Calculated properties

Q: What does harmonic transition-state theory on optB88-vdW//rev-vdW-DF2 give for the cyclo[CH(SiI)CHCHCHCH]* → cyclo[CH(Si)CHCHCHCH]* + I* step on C54-TiSi2(131) (Si/Ti termination, axes a < b < c) (remark: the same calculation in rev-vdW-DF2 missed its lab check on barriers)?
A: The log10 of the forward rate constant in s⁻¹ at 200 °C is 9.1, the log10 of the forward rate constant in s⁻¹ at 300 °C is 9.7, the log10 of the forward rate constant in s⁻¹ at 400 °C is 10.1 and the log10 kb (s⁻¹ per site, unit coverages) at 300 °C is 1.2.